We ran LAK on r2SCAN geometries on an O atom (bonded to 1 In, 1 Ga and 2 Zn; 2.60 Å from the defect) at an O vacancy holding one H (charge -1; as H on metal; the missing O was bonded to 1 In, 1 Ga and 2 Zn; nearest metals Ga at 1.7 Å, Zn at 1.9 Å, In at 2.1 Å, Zn at 2.2 Å and Zn at 3.4 Å) in a-InGaZnO4 model prepared by cooling at 270 K/ps (remark: such values missed their lab check; a learned potential made the glass; metals trap two of the electrons, and in HSE06 such forms are almost never as stable as charge +1) and found that its ¹⁷O NMR quadrupolar coupling parameter C_Q is 2.09 MHz.